Computed values

HfSn2 (Cmcm)
functional: MACE-MPA-0 (machine-learned potential)
cell volume per atom: 22.6 Å^3/atom